Calculated properties

Q: What does r2SCAN on r2SCAN+rVV10 geometries give for a Br atom (bonded to Hf) of intact adsorbed HfBr4 on Ru(0001) with one hcp-bound O atom per four top-layer Ru atoms (2×2 periodicity) (areal coverage of 0.99 per square nanometer) (remark: partly dissociated, with a bond stretched by over 18%; a bond of the surface opens)?
A: The ground-state QTAIM charge of Br is -0.57 e, the Q_Bader of Br (final state, incl. core-hole charge) is 0.05 e and the Bader electrons gained by the adsorbate upon core-hole creation (overestimates the charge transfer) is 0.74.

Q: What does r2SCAN on r2SCAN+rVV10 geometries give for a Br atom (bonded to Br, and to Ir of the surface) of intact adsorbed Br2 on p(2×2)-O/Ir(111) (0.25 ML, fcc hollow) (areal coverage of 0.98 per square nanometer) (remark: at best metastable, as a reacted form is lower)?
A: The ground-state QTAIM charge of Br is 0.03 e, the Q_Bader of Br (final state, incl. core-hole charge) is 0.23 e and the Bader electrons gained by the adsorbate upon core-hole creation (overestimates the charge transfer) is 0.93.

Task: estimate the r2SCAN on r2SCAN+rVV10 geometries result for a Br atom (bonded to Ti; accepting an H bond from O; one of 4 alike) of intact adsorbed TiBr4 on α-Al2O3 (0001) (hydroxylated, bridging OH: 15.3 nm⁻²) (areal coverage of 0.73 per square nanometer).
Answer: ground-state QTAIM charge of Br -0.53 e, Q_Bader of Br (final state, incl. core-hole charge) 0.08 e, Bader electrons gained by the adsorbate upon core-hole creation (overestimates the charge transfer) 0.20 and range of initial-state Br 3d5/2 core-level shifts among like atoms (max − min) 0.15 eV

Q: What does r2SCAN on r2SCAN+rVV10 geometries give for a Br atom (in Br3Hf; bonded to Hf; accepting an H bond from N; one of 3 alike) of the adsorbed product of the step N-H* + HfBr4 → N-HfBr3* + HBr on β-Si3N4(0001) with 6.0 NH2 and 6.0 NH per nm² (coverage 0.67 per nm²) (remark: the product may have lower forms)?
A: The ground-state QTAIM charge of Br is -0.66 e, the Q_Bader of Br (final state, incl. core-hole charge) is 0.07 e, the Bader electrons gained by the adsorbate upon core-hole creation (overestimates the charge transfer) is 0.22 and the range of initial-state Br 3d5/2 core-level shifts among like atoms (max − min) is 0.62 eV.

Task: estimate the DFT-r2SCAN result for Br bound to the Cu vacancy in Al2Cu in I4/mcm (Br coordinated by 6 Al and 2 Cu, one Al atom displaced from its own site onto the Cu sublattice).
Answer: net Bader charge of bromine -0.99 e and volume of the Br atom's Bader basin 24.2 Å3

Task: estimate the r2SCAN on r2SCAN+rVV10 geometries result for a Br atom (bonded to 2 Ru and Al of the surface) of reacted HBr (split into Br (on Al and Ru) and H (on Ru)) on clean RuAl(110) slab (areal coverage of 1.00 per square nanometer) (remark: other products may be lower).
Answer: ground-state QTAIM charge of Br -0.48 e, Q_Bader of Br (final state, incl. core-hole charge) -0.03 e and Bader electrons gained by the adsorbate upon core-hole creation (overestimates the charge transfer) 0.55

Task: estimate the DFT-r2SCAN result for Br bound to the Si vacancy in TiSi2 in Fddd (Br coordination: 5 Ti + 9 Si).
Answer: net Bader charge of bromine -0.77 e and volume of the Br atom's Bader basin 18.6 Å3

Q: What does r2SCAN on r2SCAN+rVV10 geometries give for a Br atom (bonded to Ge of the surface) of reacted HBr (split into Br (on Ge) and H (on Ge)) on unpassivated germanium (100) in the p(2×2) tilted-dimer structure (areal coverage of 0.78 per square nanometer) (remark: other products may be lower)?
A: The ground-state QTAIM charge of Br is -0.48 e, the Q_Bader of Br (final state, incl. core-hole charge) is 0.13 e and the Bader electrons gained by the adsorbate upon core-hole creation (overestimates the charge transfer) is 0.39.

Q: What does r2SCAN on r2SCAN+rVV10 geometries give for a Br atom (bonded to Si and Co of the surface; one of 2 alike) of reacted Br2 (split into 2 × Br (on Co and Si)) on bare CoSi2(111), ending in a Si-Co-Si trilayer (coverage 0.91 per nm²) (remark: other products may be lower)?
A: The ground-state QTAIM charge of Br is -0.53 e, the Q_Bader of Br (final state, incl. core-hole charge) is -0.02 e and the Bader electrons gained by the adsorbate upon core-hole creation (overestimates the charge transfer) is 0.52.

Q: What does r2SCAN on r2SCAN+rVV10 geometries give for a Br atom (in Br4Hf; bonded to Hf, and to W of the surface; one of 2 alike) of reacted HfBr4 (split into Br2Hf (on W) and 2 × Br (on W)) on clean W(110) surface (areal coverage of 0.88 per square nanometer) (remark: other products may be lower)?
A: The ground-state QTAIM charge of Br is -0.61 e, the Q_Bader of Br (final state, incl. core-hole charge) is -0.04 e and the Bader electrons gained by the adsorbate upon core-hole creation (overestimates the charge transfer) is 0.69.

Task: estimate the r2SCAN on r2SCAN+rVV10 geometries result for a Br atom (bonded to Hf, and to 2 Cu of the surface; one of 2 alike) of intact adsorbed HfBr4 on clean Cu(111) surface (areal coverage of 1.14 per square nanometer).
Answer: ground-state QTAIM charge of Br -0.56 e, Q_Bader of Br (final state, incl. core-hole charge) -0.01 e and Bader electrons gained by the adsorbate upon core-hole creation (overestimates the charge transfer) 0.63

Q: What does DFT-r2SCAN give for Br bound to the Al vacancy in AlNi in Pm-3m (Br coordination: 8 Ni + 6 Al)?
A: The net Bader charge of bromine is -0.53 e and the volume of the Br atom's Bader basin is 17.0 Å3.

Task: estimate the r2SCAN on r2SCAN+rVV10 geometries result for a Br atom (bonded to In; one of 3 alike) of gaseous indium tribromide (InBr3) (isolated-molecule calculation).
Answer: ground-state QTAIM charge of Br -0.46 e and Q_Bader of Br (final state, incl. core-hole charge) 0.19 e

Task: estimate the r2SCAN on r2SCAN+rVV10 geometries result for a Br atom (in Br3Ti; bonded to Ti, and to Si of the surface; one of 2 alike) of reacted TiBr4 (split into Br3Ti (on Si) and Br (on Si)) on bare Si(100), with buckled dimers (p(2×2)) (coverage 0.85 per nm²) (remark: other products may be lower).
Answer: ground-state QTAIM charge of Br -0.61 e, Q_Bader of Br (final state, incl. core-hole charge) 0.00 e and Bader electrons gained by the adsorbate upon core-hole creation (overestimates the charge transfer) 0.30

Task: estimate the r2SCAN on r2SCAN+rVV10 geometries result for a Br atom (bonded to 2 Zn of the surface) of reacted HBr (split into Br (on Zn) and H (on O)) on clean amorphous InGaZnO4 surface (areal coverage of 0.86 per square nanometer) (remark: one small patch, and a learned potential made the glass; other products may be lower).
Answer: ground-state QTAIM charge of Br -0.55 e, Q_Bader of Br (final state, incl. core-hole charge) 0.12 e and Bader electrons gained by the adsorbate upon core-hole creation (overestimates the charge transfer) 0.33